Computed values

clean Cu(111), reaction Cl* + H* → HCl (ligand's removal by adsorbed hydrogen; following HCl → Cl* + H*), 0.88 nm² cell
functional: r2SCAN+rVV10
TS distance between the H and Cl atoms that become bonded: 1.57 Å
TS bond length r(H–Cu), shortest of 3 bonds broken in the reaction: 1.92 Å
TS bond length r(H–Cu), longest of 3 bonds broken in the reaction: 3.12 Å
TS bond length r(Cl–Cu), shortest of 3 bonds broken in the reaction: 2.45 Å
TS bond length r(Cl–Cu), longest of 3 bonds broken in the reaction: 3.87 Å
lower bound on the imaginary vibrational wavenumber of the transition state: 697 1/cm

α-cristobalite SiO2(101) with a single-silanol surface concentration of 4.9 × 10¹⁴ cm⁻², reaction Zr-O-H* + ZrCl4 → Zr-O-ZrCl3* + HCl (next cycle's ligand exchange; following O-H* + ZrCl4 → O-ZrCl3* + HCl and then O-ZrCl3* + H2O → O-ZrCl2(OH)* + HCl and then O-ZrCl2(OH)* + H2O → O-ZrCl(OH)2* + HCl and then O-ZrCl(OH)2* + H2O → O-Zr(OH)3* + HCl; the grafted Zr is bonded to one O and one OH of the surface), 1.63 nm² cell
functional: r2SCAN+rVV10
saddle-point distance R(H···Cl) of the bond formed in the reaction: 1.34 Å
saddle-point distance R(Zr···O) of the bond formed in the reaction: 2.01 Å
TS bond length of the scissile O-H bond: 1.63 Å
TS bond length of the scissile Zr-Cl bond: 2.87 Å